| crystal | case | functional | remark | enthalpy relative to the separated reactants at 298 K [kJ/mol] |
|---|---|---|---|---|
| the product complex of the gas-phase protolysis Pt(MeCp)(CH3)3 + N2H4 → Pt(NH2NH)(CH3)3 + MeCpH | singlet; MeCpH: 1-methylcyclopentadiene | r2SCAN-D4//ωB97X-D3(BJ) | not checked against measurements | 42.3 |
| reactant complex of the gas-phase reaction Si(OCH3)3(CH2CH2CH3) + Si(OH)3(Si(OH)3) → Si(OCH3)2(Si(OH)3)(CH2CH2CH3) + Si(OH)3(OCH3) | singlet; second reactant: a molecular model of an oxygen vacancy, which is an Si-Si bond; surface modeled: silica | PW6B95-D3(BJ)//ωB97X-D3(BJ) | not checked against measurements | -49.8 |
| post-reaction complex of the ligand exchange IrF6 + AlH(CH3)2 → IrHF5 + Al(CH3)2F in the gas phase | quartet | PBE0-D3(BJ)//ωB97X-D3(BJ) | not checked against measurements; strong spin-orbit coupling is left out | -483.7 |
| intermediate in the gas-phase ligand-exchange reaction RhCl3 + Al(CH3)3 → Rh(CH3)Cl2 + Al(CH3)2Cl | singlet, with both the old and the new bonds, off the path | r2SCAN-D4//ωB97X-D3(BJ) | not checked against measurements; a ground state's spin is unsure | -194.1 |
| pre-abstraction complex for BCl3 + SiH3 → BCl2 + SiH3Cl (gas phase) | doublet | PW6B95-D3(BJ)//ωB97X-D3(BJ) | not checked against measurements | -33.4 |
| the product complex of the gas-phase reaction Ru(cyclo[CHCHCHCHN])(EtCp) + SiH(NH2)3 → RuH(EtCp) + Si(NH2)3(cyclo[NCHCHCHCH]) | singlet; second reactant: a molecular model of a hydride on nitride; surface modeled: silicon nitride | PBE0-D3(BJ)//ωB97X-D3(BJ) | not checked against measurements | 13.9 |
| post-reaction complex of the ligand exchange Al(CH3)3 + AlH3 → AlH(CH3)2 + AlH2(CH3) in the gas phase | singlet | r2SCAN-D4//ωB97X-D3(BJ) | not checked against measurements | -156.7 |
| the product complex of the gas-phase abstraction WO2Cl2 + H → WO2Cl + HCl | doublet | r2SCAN-D4//ωB97X-D3(BJ) | not checked against measurements; strong spin-orbit coupling is left out | -4.2 |